Simulation summary

| crystal | system | functional | remark | result |
|---|---|---|---|---|
| H transfer from adsorbed N2H4 to adsorbed acac, giving Hacac* + NH2NH*, on Pt(111) | Hacac: acetylacetone (enol), acac: acetylacetonate | rev-vdW-DF2 | - | N-H bond length in the transition state (breaking bond) 1.25 Å; forming O-H bond distance at the TS 1.25 Å; TS imaginary mode frequency with a frozen slab (absolute value) 941 cm^-1; q_ads(TS), net Bader charge -0.02 e; zero-point energy contribution to the forward activation barrier -0.12 eV |
| H-transfer step from adsorbed NH2NH to the Rh(100) surface, NH2NH* → NH2N* + H* | - | rev-vdW-DF2 | - | N-H bond length in the transition state (breaking bond) 1.39 Å; TS imaginary mode frequency with a frozen slab (absolute value) 1149 cm^-1; q_ads(TS), net Bader charge -0.22 e; zero-point energy contribution to the forward activation barrier -0.25 eV |
| dissociation of adsorbed CH2C(CH2)NH2 into CH2C(CH2)NH* and H* on Al-terminated NiAl(100) | - | rev-vdW-DF2 | - | N-H bond length in the transition state (breaking bond) 1.43 Å; TS imaginary mode frequency with a frozen slab (absolute value) 1434 cm^-1; q_ads(TS), net Bader charge -1.64 e; zero-point energy contribution to the forward activation barrier -0.22 eV |
| splitting of surface-bound NH3 into surface-bound NH2 and H on the molybdenum (321) surface already carrying 2.4 cyclopentadienyl ligands per square nanometer | cell cross-section 1.67 nm^2 | rev-vdW-DF2 | the layer has a lower arrangement that the search missed | N-H bond length in the transition state (breaking bond) 1.32 Å; TS imaginary mode frequency with a frozen slab (absolute value) 1279 cm^-1; q_ads(TS), net Bader charge -0.32 e; zero-point energy contribution to the forward activation barrier -0.19 eV |